Computed values

## Br5CdClRbSb [No. 1]
HSE06+BSE results
E_b^exc of the direct-exciton ground state: 0.849 eV
energy of the first bright exciton: 3.009 eV
n_BSE(589 nm): 2.285

## RaFeTeO6 [P312], neutral F interstitial, 27-atom cell
r²SCAN results
largest host-atom relaxation distance: 0.204 Å

## HfS6Se2Sn3 [No. 156], Sn_i (q = 0), 36-atom cell
r2SCAN+D3(BJ) results
remark: doubtful: the moment doesn't fit the electron count, so bands are partly filled on this k-mesh
net μ_spin per cell: 0.625 μB
maximum spin magnetic moment on a single atom: 0.035 μB

## BaLaNbO6Zn [No. 1], F_O (site 3 of 6), 1 in 24
HSE results
remark: doubtful: the cells may differ in a second way, such as a distortion that only some of them made, so their differences needn't come from the stated change
calculated largest gap near E_F: 3.255 eV
calculated E_LUMO − E_HOMO: 1.645 eV

## Bi2CsNa5(11-20) [No. 156], 5.4 Å film
N12-SX results
calculated lowest direct band-gap energy E_dir: 0.488 eV

## YbIr [Pm-3m]
HSE results
calculated band gap: 0.00 eV

## LaYP2 [P4/mmm]
vdW-DF-cx results
mean density of states in a window of roughly ±0.4 eV centred on E_F: 0.154 states/eV per atom

## Bi2NiO6(001) [No. 136], 9.8 Å film
HSE results
remark: doubtful
work function: 5.80 eV

## CoFe4Zr5(110) [No. 123], 6.6 Å film
GGA-PBEsol results
magnetization M: 0.24 μB per atom

## AlCa2Zn3(010) [No. 8], 8.9 Å film
HSE results
remark: doubtful: it includes the strain energy of another functional's geometry
γ_surf: 0.97 J/m2

## Sn7Si5 [Pm], P substituting for Si (site 4 of 5), 1 in 10
r²SCAN results
calculated E_LUMO − E_HOMO: 0.000 eV

## AuSn4Sb [C2/c]
GGA-PBEsol results
unit cell dimension a: 6.015 Å
length of lattice vector b: 17.37 Å
cell parameter along the c axis: 5.876 Å
mass density: 8.585 g/cc
average nearest-neighbor distance: 2.845 Å
β (conventional cell): 90.03 degrees

## MgHg4SeTe4 [Imm2], (010) surface, 4.6 Å film
LDA results
valence band maximum below the vacuum level: 5.44 eV

## InLa3Ru(10-10) [No. 194], 19.5 Å film
HSE results
work function: 2.96 eV

## InGaAl5P7 [R3m]
GGA-PBEsol results
unit cell dimension a: 3.904 Å
cell parameter along the c axis: 67.03 Å

## K2GeF6 [Fm-3m], (111) surface, 14.2 Å film
GGA-PBEsol results
electron affinity (EA): 1.90 eV

## AgIn4 [I4/mmm], (110) surface, 7.0 Å film
r²SCAN results
average nearest-neighbor distance: 3.038 Å
separation of the film's two opposite outermost atomic planes: 5.047 Å
minimum nearest-neighbour distance: 2.857 Å

## Pb2S2SnTe [No. 164]
HSEsol results
calculated lowest direct band-gap energy E_dir: 0.516 eV

## CaF6In [No. 225]
GGA-PBEsol results
Hill-averaged Poisson ratio: 0.381

## Si7Ge [Cm]
RPA@r2SCAN results
alloy formation energy referenced to the P63/mmc phases of silicon and germanium: -2.086 meV atom⁻¹

## Pd5PtSiY2 [No. 8]
SOGGA11 results
remark: doubtful: it includes the strain energy of another functional's geometry
enthalpy of mixing ΔH_mix from the R-3m end members Y2Pt6Si and Y2Pd6Si: -9.381 meV atom⁻¹

## ScSb [P63/mmc], (11-20) surface, 6.1 Å film
WC results
work function: 4.06 eV

## CaO4Sr(010) [No. 12], 9.5 Å film
LDA results
calculated lowest direct band-gap energy E_dir: 1.952 eV

## NiRu3Y4(100) [No. 139], 7.1 Å film
GGA-PBEsol results
remark: doubtful
mean density of states in a window of roughly ±0.2 eV centred on E_F: 1.053 states/eV per atom